First-principles data

r2SCAN-D4//ωB97X-D3(BJ) run on gas-phase dissociative ionization e⁻ + Si(OH)2(OMe)2 → Si(OH)2(OMe)⁺ + OCH3 + 2 e⁻ (remark: not checked against measurements) finished: reaction threshold energy from thermochemistry at 0 K = 11.56 eV
r2SCAN-D4//ωB97X-D3(BJ) run on reaction ZrF4(C2H4)(g) + e⁻ → ZrF3(C2H4)⁺(g) + F⁻(g) + e⁻ (remark: not checked against measurements) finished: reaction threshold energy from thermochemistry at 0 K = 9.79 eV